Computed values

crystal & symmetry & system & functional & remark & result & expt. \\
\hline
biphosphammite (H6NO4P) & - & - & PBEsol+D3(BJ) & - & calculated widest gap near the Fermi level 5.770 eV; calculated gap between filled and empty levels 5.770 eV & optical gap 6.8 eV (approximate one-photon absorption edge) \\
In10La2Ni & I4/mmm & neutral In_La, relative to the pure elements, supercell of 26 atoms & DFT-PBEsol & doubtful & formation energy 2.03 eV & - \\
Nb4GeSe8 & P-1 & neutral Nb vacancy (site 1 of 2), 26-atom cell & DFT-HSE06 & - & density of states within about 0.4 eV of the Fermi level 0.238 states/eV per atom & - \\
As2BaCdSr(100) surface & Cmc21 & film thickness 9.0 Å & DFT-PBEsol & - & ionization potential 3.70 eV & - \\